DFT results

## C₁₀H₁₃NO₃ in P1̄
r²SCAN + spin-orbit coupling results
spin splitting ΔEVB: 0.00 meV
valence-band spin-splitting coefficient α: 0.00 eV Å
conduction-band spin splitting Δc: 0.00 meV
conduction-band spin-splitting coefficient α: 0.00 eV Å

## CuGa₃P₂Se₂ in P4̄m2
r²SCAN + spin-orbit coupling results
spin splitting ΔEVB: 0.00 meV
conduction-band spin splitting Δc: 0.00 meV
conduction-band spin-splitting coefficient α: 0.07 eV Å

## 3R-LaCuO₂
r²SCAN + spin-orbit coupling results
spin splitting ΔEVB: 0.00 meV
valence-band spin-splitting coefficient α: 0.00 eV Å
conduction-band spin splitting Δc: 0.00 meV
conduction-band spin-splitting coefficient α: 0.00 eV Å

## AgPdGaO₄ in Imma
r²SCAN + spin-orbit coupling results
spin splitting ΔEVB: 0.00 meV
valence-band spin-splitting coefficient α: 0.00 eV Å
conduction-band spin splitting Δc: 0.00 meV
conduction-band spin-splitting coefficient α: 0.00 eV Å